DFT results

the yttrium scandium gallium nitride Y$_2$Sc$_5$GaN$_8$ in C222 was studied in LDA, where its formation energy from the elements equals -1.99 eV atom⁻¹. Within r2SCAN, the lithium magnesium hydride LiMgH$_2$ in P4/mmm is found to have a formation energy from the elements of -0.04 eV atom⁻¹.